{"compound": "Ca2Sn4Sr", "space_group": "C2/c", "method": "r2SCAN", "Sr-4d N(E_F) per eV per Sr atom": 0.21, "Ca-3d N(E_F) per eV per Ca atom": 0.13, "Sn-5s N(E_F) per eV per Sn atom": 0.023, "Sn-5p N(E_F) per eV per Sn atom": 0.17}
{"compound": "AlMn8Nb2Ta", "space_group": "P3m1", "method": "r2SCAN", "Ta-5d N(E_F) per eV per Ta atom": 0.68, "Nb-4d N(E_F) per eV per Nb atom": 0.85, "Mn-3d N(E_F) per eV per Mn atom": 0.56, "Al-3p N(E_F) per eV per Al atom": 0.16}